First-principles data

formula & symmetry & case & functional & remark & surface energy per unit area [J/m^2] \\
\hline
orthorhombic SiS (silicon monosulfide) & Pnma & (110) surface & r²SCAN+D4 & - & 0.26 \\
rhombohedral AuSiAs & R3m & (01-18) surface & r2SCAN & may be polar & 0.75 \\
trigonal SrFe₄O₇ & P312 & (2-1-11) surface & r2SCAN & - & 1.10 \\
tetragonal CdHfN₂ & I-42d & (112) surface & r²SCAN+rVV10 & may be polar & 2.07 \\
Li3Cu2Zn4 & P-3m1 & (01-12) surface & r2SCAN & - & 1.03 \\
trigonal Ca₂TeF₂ & P-3m1 & (01-11) surface & r2SCAN & - & 0.23 \\
tetragonal CaRh₂As₂ & I4/mmm & (104) surface & r2SCAN & - & 0.61 \\
BaLa2O4 & Pnma & (001) surface & r2SCAN & - & 0.66 \\
hexagonal MoB₂S₄ & P-6m2 & (10-14) surface & r²SCAN+rVV10 & may be polar & 1.16 \\
GaSi4As & P212121 & (111) surface & r2SCAN & may be polar & 1.17 \\
Al3AsSe2S & Cm & (001) surface & r²SCAN+rVV10 & - & 0.62 \\
Rb5Cu5O8(O2)2 & C2/m & (110) surface & r²SCAN+U & - & 0.18 \\
orthorhombic YIn₁₁N₁₂ & Cmc2₁ & (110) surface & r²SCAN+rVV10 & - & 1.64 \\
tetragonal HgZnSi₂P₄ & I-4 & (110) surface & r2SCAN & - & 0.83 \\
monoclinic SrWMoO₇ & P2₁/c & (001) surface & r2SCAN & - & 0.26 \\
Lu5Zr3Co16 & P3m1 & (0001) surface & r2SCAN & - & 1.78 \\
trigonal Ba₃Ti₃O₆(BO₃)₂ & P31m & (0001) surface & r2SCAN & may be polar & 0.98 \\
monoclinic LaCuTeSe & P2₁/c & (11-1) surface & r²SCAN+rVV10 & - & 0.60 \\
tetragonal BaInSbF & P4/nmm & (102) surface & r²SCAN+rVV10 & - & 0.36 \\
YNb3O6 & P6322 & (11-21) surface & r2SCAN & may be polar & 1.97 \\
hexagonal Hf₄InGaC₂ & P-6m2 & (20-21) surface & PBEsol & - & 2.14 \\
ScRh2Ga9 & I4/m & (103) surface & r2SCAN & perhaps lowered by a distortion & 0.92 \\
CaNi3O5 & P21/m & (010) surface & r2SCAN & - & 1.50 \\
tetragonal ZnSb₂ & I-42d & (112) surface & r²SCAN+rVV10 & - & 0.49 \\